DFT results

| compound | space group | case | method | remark | result |
|---|---|---|---|---|---|
| Sn5S3Se7 | Cm | - | PBE+D3(BJ) | - | distance from selenium to the closest atom in its first coordination shell 2.699 angstrom; distance from Se to its farthest first-shell neighbor 2.740 angstrom |
| Sn2PtS3Se3 | Cm | - | r2SCAN+rVV10 | - | distance from selenium to the closest atom in its first coordination shell 2.515 angstrom; distance from Se to its farthest first-shell neighbor 2.693 angstrom |
| Cd6S5Se | Cm | - | GGA-PBEsol | - | distance from selenium to the closest atom in its first coordination shell 2.607 angstrom; distance from Se to its farthest first-shell neighbor 2.624 angstrom |
| Pb6SSe3Te2 | Pm | - | GGA-PBEsol | - | distance from selenium to the closest atom in its first coordination shell 3.042 angstrom; distance from Se to its farthest first-shell neighbor 3.094 angstrom |
| Mg2Cd2Te3Se | C2 | - | GGA-PBEsol | - | distance from selenium to the closest atom in its first coordination shell 2.578 angstrom; distance from Se to its farthest first-shell neighbor 2.672 angstrom |
| Na2Li2OSe | R3m | external pressure of 3 GPa | GGA-PBEsol | doubtful | distance from selenium to the closest atom in its first coordination shell 2.609 angstrom |
| CdMn2ZnSe4 | Pm | - | GGA-PBE | - | distance from selenium to the closest atom in its first coordination shell 2.472 angstrom; distance from Se to its farthest first-shell neighbor 2.654 angstrom |
| PdSe2O5 | C2/c | - | rev-vdW-DF2 | - | distance from selenium to the closest atom in its first coordination shell 1.716 angstrom; distance from Se to its farthest first-shell neighbor 1.824 angstrom |
| Cd3Hg3S4Se2 | Cm | - | GGA-PBEsol | - | distance from selenium to the closest atom in its first coordination shell 2.618 angstrom; distance from Se to its farthest first-shell neighbor 2.653 angstrom |
| Ga8Te3Se3S2 | Pm | - | PBE+D3(BJ) | - | distance from selenium to the closest atom in its first coordination shell 2.469 angstrom; distance from Se to its farthest first-shell neighbor 2.527 angstrom |
| SnGeSSe | Pm | - | rev-vdW-DF2 | - | distance from selenium to the closest atom in its first coordination shell 2.616 angstrom; distance from Se to its farthest first-shell neighbor 2.809 angstrom |
| Ge4SSeTe2 | Pm | - | GGA-PBEsol | - | distance from selenium to the closest atom in its first coordination shell 2.644 angstrom; distance from Se to its farthest first-shell neighbor 3.133 angstrom |